At the r2SCAN meta-GGA level, a complex of aluminum at a substitutional site and chromium at an interstitial site in c-Si (charge +1, Cs but nearly C3v symmetry) shows a shortest defect bond length d_Al-Si from a single-k-point calculation in the 64-site supercell of 2.349 Å and a total magnetic moment (spin contribution) of 4 μB.